Computed values

[vdW-DF-cx] cubic hafnium(IV) nitride: calculated minimum vertical band gap = 0.911 eV [lab value: band gap = 1.8 eV (cubic (c-Hf3N4))]
[HSE12s] Na2ScCoO4 (space group P2/m): calculated minimum vertical band gap = 4.660 eV, hole effective mass (harmonic mean over directions) = 1.301 m₀
[PBEsol+DMFT] Fe5CoRh2 (space group I4/mmm), -1.5% biaxial strain in the (001) plane: max. long-lived d moment (PM state) = 2.457 μ_B, largest instantaneous d-electron local moment = 2.714 μ_B
[PBEsol] Mg4AlSe5 (space group I4/mmm): near-Fermi-level density of states (DOS, window half-width ≈ 0.2 eV) = 0.090 states/eV per atom